First-principles data

tetragonal FeCu₁₂In₃ (space group P4/mmm, No. 123), [100] axis strained uniaxially by +4.5% by GGA-PBEsol => magnetic moment 0.16 μB/atom
monoclinic LiFeBr₂I₂ (space group C2, No. 5) by HISS => magnetic moment 0.00 μB/atom
hexagonal Cu₂GaFeO₄ (space group P-6m2, No. 187), under +0.75% shear between [1-100] and [0001] by GGA-PBEsol => magnetic moment 0.12 μB/atom
trigonal Cr₂PdTe₆ (space group P-31m, No. 162), under uniaxial strain of +1% in the [11-20] direction, other dimensions fixed by OFR2 => magnetic moment 0.58 μB/atom
triclinic CuMnGaS₃ (space group P1, No. 1), UUDD spin arrangement by PBEsol+U => magnetic moment 0.00 μB/atom
cubic Ni (space group Fm-3m, No. 225), (110)-plane biaxial strain: +1% by LDA => magnetic moment 0.57 μB/atom [expt.: unstrained Ni (fcc, Fm-3m): saturation moment per atom = 0.606 μB (0 K)]
tetragonal CrPt₇ (space group I4/mmm, No. 139), [001] axis strained uniaxially by -3% by GGA-PBEsol (remark: doubtful) => magnetic moment 0.30 μB/atom
tetragonal Pt₄NiCd (space group P4/mmm, No. 123) by HSE06 (remark: doubtful) => magnetic moment 0.29 μB/atom